First-principles data

At the PBEsol level, hexagonal Cs₃KO (P6₃/mmc, no. 194) shows a calculated density of 2.45 g/cm³, an energy relative to the most stable decomposition products of 10 meV per atom and a N(EF) of 0.16 per eV per atom. According to r2SCAN+D4, monoclinic Bi₃SbS₆ (C2/m, no. 12) has a calculated density of 5.83 g/cm³. According to r2SCAN+U, tetragonal Rb₂FeGeO₄ (I4̄, no. 82) has a calculated density of 4.58 g/cm³ and an energy relative to the most stable decomposition products of -17 meV per atom. At the r2SCAN+rVV10 level, orthorhombic AlGe₂Si₂As (Pmn2₁, no. 31) shows a calculated density of 3.87 g/cm³, an energy relative to the most stable decomposition products of 26 meV per atom and an E_coh of 4.27 eV per atom. At the r2SCAN level, perovskite-type Sc₃InB (no spin) shows a calculated density of 4.22 g/cm³, an E_coh of 4.62 eV per atom and a N(EF) of 0.835 per eV per atom. According to r2SCAN, monoclinic Pt₂TiO₆ (C2/m, no. 12) has a calculated density of 8.81 g/cm³, an energy relative to the most stable decomposition products of 36 meV per atom and an E_coh of 5.17 eV per atom. According to r2SCAN+rVV10, CsLaCd2Te2S2 (R-3m) has a calculated density of 4.99 g/cm³, an energy relative to the most stable decomposition products of 50 meV per atom and an E_coh of 3.69 eV per atom. At the PBEsol level, monoclinic MnSiP₅ (Cm, no. 8) shows a calculated density of 3.82 g/cm³ and an energy relative to the most stable decomposition products of 13 meV per atom. At the SCAN level, BaLaSn2SiP3S12 (P1) shows a calculated density of 3.48 g/cm³. According to r2SCAN, ZnBeSiO4 (R3) has a calculated density of 3.78 g/cm³ and an E_coh of 5.68 eV per atom. At the r2SCAN level, calciotantite (CaTa₄O₁₁) shows a calculated density of 7.58 g/cm³, an energy relative to the most stable decomposition products of -13 meV per atom and an E_coh of 7.29 eV per atom. Experimentally, CaTa4O11 (P6322) has a density of 7.54 g/cm³ (calciotantite). According to r2SCAN+rVV10, rhombohedral Sn₃Ge₂Te₅ (R3m, no. 160) has a calculated density of 6.27 g/cm³ and an E_coh of 3.25 eV per atom.